{"formula": "Mg-ZIF with CN at the 2-position and H at the 4- and 5-positions of the linker", "xc": "r2SCAN-D4", "density [g/cm³]": 0.830, "largest sphere that fits [Å]": 10.2}
{"formula": "Sc₃TiAs₄", "sg": "No. 221", "xc": "r2SCAN+rVV10", "density [g/cm³]": 5.16, "energy above competing phases [meV/atom]": 49, "cohesive energy [eV/atom]": 5.16}
{"formula": "Cu2MgS2", "sg": "P41212", "xc": "DFT (r2SCAN)", "density [g/cm³]": 3.50, "energy above competing phases [meV/atom]": 80, "cohesive energy [eV/atom]": 3.81}
{"formula": "Ac₂Cu₂In", "sg": "No. 127", "xc": "DFT (r2SCAN)", "density [g/cm³]": 8.61, "energy above competing phases [meV/atom]": 36, "cohesive energy [eV/atom]": 3.76, "states at Fermi level [per eV per atom]": 0.64}
{"formula": "Ti(SO3)(SO4)", "sg": "P3", "xc": "DFT (r2SCAN)", "density [g/cm³]": 2.69, "cohesive energy [eV/atom]": 4.92}
{"formula": "Ti₅Al₂C₄", "sg": "No. 166", "xc": "DFT (r2SCAN)", "density [g/cm³]": 4.13, "energy above competing phases [meV/atom]": 60, "cohesive energy [eV/atom]": 6.35, "states at Fermi level [per eV per atom]": 0.31}
{"formula": "YThV2Si2", "sg": "P4mm", "xc": "DFT (r2SCAN)", "density [g/cm³]": 6.65, "cohesive energy [eV/atom]": 5.35, "states at Fermi level [per eV per atom]": 0.456}
{"formula": "Bi₂O₃", "sg": "No. 164", "xc": "r2SCAN+rVV10", "density [g/cm³]": 10.22, "energy above competing phases [meV/atom]": 89, "cohesive energy [eV/atom]": 3.98, "experiment": "Bi2O3 (monoclinic, P21/c): cohesive energy = 3.573 eV per atom (0 K); Bi2O3 (α (bismite), P21/c): density = 9.371 g/cm³ (298 K, X-ray density)"}
{"formula": "Lu2Co2Ga10H", "sg": "I4mm", "case": "no spin", "xc": "DFT (r2SCAN)", "density [g/cm³]": 8.32, "cohesive energy [eV/atom]": 3.59, "states at Fermi level [per eV per atom]": 0.255}
{"formula": "ZrOs", "sg": "No. 221", "xc": "DFT-PBE", "density [g/cm³]": 13.22, "energy above competing phases [meV/atom]": -168, "cohesive energy [eV/atom]": 7.85, "states at Fermi level [per eV per atom]": 0.21}
{"formula": "BeZr6Cl12", "sg": "R-3", "xc": "r2SCAN+rVV10", "density [g/cm³]": 3.70, "energy above competing phases [meV/atom]": -14, "cohesive energy [eV/atom]": 4.88}
{"formula": "Mo₂SCl₂", "sg": "No. 63", "xc": "r2SCAN+rVV10", "density [g/cm³]": 4.60, "energy above competing phases [meV/atom]": -17, "cohesive energy [eV/atom]": 4.60}
{"formula": "Rb₂Sn₂O₃", "sg": "No. 12", "xc": "DFT (r2SCAN)", "density [g/cm³]": 4.65, "cohesive energy [eV/atom]": 3.93}
{"formula": "TiMo2CN2", "sg": "P63/mmc", "xc": "DFT (r2SCAN)", "density [g/cm³]": 7.77, "energy above competing phases [meV/atom]": 97, "cohesive energy [eV/atom]": 6.33, "states at Fermi level [per eV per atom]": 0.44}
{"formula": "Ni4GeP", "sg": "P21/m", "xc": "DFT (r2SCAN)", "density [g/cm³]": 8.18, "cohesive energy [eV/atom]": 4.68, "states at Fermi level [per eV per atom]": 0.445}
{"formula": "Pd₃ThSe₄", "sg": "No. 223", "xc": "DFT (r2SCAN)", "density [g/cm³]": 8.24, "energy above competing phases [meV/atom]": 31, "cohesive energy [eV/atom]": 4.49, "states at Fermi level [per eV per atom]": 0.33}
{"formula": "scheelite-type CeGeO₄", "xc": "r2SCAN+U", "density [g/cm³]": 6.35, "energy above competing phases [meV/atom]": 22}
{"formula": "LaAlI", "sg": "P-3m1", "xc": "vdW-DF-cx", "density [g/cm³]": 4.94, "energy above competing phases [meV/atom]": 11, "states at Fermi level [per eV per atom]": 0.57}
{"formula": "Hg₃Te₂Cl₂", "sg": "No. 199", "xc": "DFT (r2SCAN)", "density [g/cm³]": 7.28, "energy above competing phases [meV/atom]": -47, "cohesive energy [eV/atom]": 1.75, "experiment": "density = 7.12 g/cm³ (powder)"}
{"formula": "ThTl₃", "sg": "No. 221", "xc": "DFT (r2SCAN)", "density [g/cm³]": 12.65, "cohesive energy [eV/atom]": 3.28, "states at Fermi level [per eV per atom]": 0.649, "experiment": "density = 13.11 g/cm³ (L12, 298 K, X-ray powder diffraction)"}
{"formula": "D022 NbAl3", "sg": "I4/mmm", "xc": "DFT (r2SCAN)", "density [g/cm³]": 4.58, "energy above competing phases [meV/atom]": -79, "cohesive energy [eV/atom]": 4.78, "states at Fermi level [per eV per atom]": 0.13, "experiment": "NbAl3 (DO22, I4/mmm): density = 4.5 g/cm³ (approximate)"}
{"formula": "Heusler Co₂VSi", "xc": "DFT (r2SCAN)", "density [g/cm³]": 7.33, "energy above competing phases [meV/atom]": -59, "cohesive energy [eV/atom]": 5.16, "states at Fermi level [per eV per atom]": 0.67}
{"formula": "AlWReO₈", "sg": "No. 11", "xc": "DFT (r2SCAN)", "density [g/cm³]": 5.47, "cohesive energy [eV/atom]": 6.08}
{"formula": "NbOCl2F", "sg": "P-421m", "xc": "r2SCAN+rVV10", "density [g/cm³]": 3.02, "energy above competing phases [meV/atom]": 34, "cohesive energy [eV/atom]": 5.01}
{"formula": "L12 PtCu₃", "xc": "r2SCAN+rVV10", "density [g/cm³]": 12.97, "energy above competing phases [meV/atom]": -21, "cohesive energy [eV/atom]": 4.78, "states at Fermi level [per eV per atom]": 0.40}
{"formula": "Pd2Pb2Ge", "sg": "Cm", "xc": "DFT (r2SCAN)", "density [g/cm³]": 10.77, "energy above competing phases [meV/atom]": 29, "cohesive energy [eV/atom]": 3.83, "states at Fermi level [per eV per atom]": 0.42}
{"formula": "BaNb2O6", "sg": "Pbam", "xc": "r2SCAN+rVV10", "density [g/cm³]": 5.63, "energy above competing phases [meV/atom]": -51, "cohesive energy [eV/atom]": 6.82, "experiment": "BaNb2O6 (phase not stated): density = 5.44 g/cm³"}
{"formula": "CaBe2(PO4)2", "sg": "P21/c", "xc": "DFT (r2SCAN)", "density [g/cm³]": 2.90, "energy above competing phases [meV/atom]": -57, "cohesive energy [eV/atom]": 5.92, "experiment": "density = 2.88 g/cm³ (hurlbutite, X-ray cell)"}
{"formula": "NaCa₃N", "sg": "No. 194", "xc": "r2SCAN+rVV10", "density [g/cm³]": 1.75, "energy above competing phases [meV/atom]": 46, "cohesive energy [eV/atom]": 3.03, "states at Fermi level [per eV per atom]": 0.47}
{"formula": "NiRhSb₃Te", "sg": "No. 4", "xc": "DFT (r2SCAN)", "density [g/cm³]": 8.42, "energy above competing phases [meV/atom]": 59, "cohesive energy [eV/atom]": 3.67, "states at Fermi level [per eV per atom]": 0.15}
{"formula": "Pt4Al3Ge", "sg": "R3", "xc": "DFT (r2SCAN)", "density [g/cm³]": 13.12, "energy above competing phases [meV/atom]": 82, "cohesive energy [eV/atom]": 5.54, "states at Fermi level [per eV per atom]": 0.24}
{"formula": "CaAgSF", "sg": "No. 73", "xc": "DFT (r2SCAN)", "density [g/cm³]": 4.78, "cohesive energy [eV/atom]": 4.42}